Computed values

Calculations on BaSn7S8 (Cm) with r²SCAN yield a formation energy of -0.73 eV per atom.

Calculations on GeTe (Pnma) with r2SCAN+D4 yield a magnetic moment of 0.00 μB per atom.

With phonons alone in PBEsol, at 300 K, we obtain for Sc3P2S (Immm, #71) a mean free path of electrons at 300 K of 13.6 nm.

With r²SCAN, we obtain for the (01-15) surface of Sc4Zr5 (R-3m) a surface energy of 1.55 J/m².

Calculations on FeAlB2O6 (C2, #5) with r2SCAN+U yield a volume of 8.9 Å³ per atom.

Calculations on Al4CuPt2 (R-3m, #166) (wavelength: 800, thickness: 10) with PBEsol, for the best-conducting or the mean polarisation (remark: above a zero of ε1 at 2.21 eV that is too damped to count) yield an energy of the lowest plasmon for the best-conducting or the mean polarisation of 18.70 eV.

With r²SCAN, we obtain for CoMnSi3 (Pbcn, #60) a shear modulus of 130 GPa and a Young's modulus of 321 GPa.

With r²SCAN, we obtain for W3S4 (R-3, #148) a density of 8.40 g/cm³, an energy above competing phases of 184 meV/atom, a cohesive energy of 5.70 eV/atom and a states at Fermi level of 0.49 per eV per atom.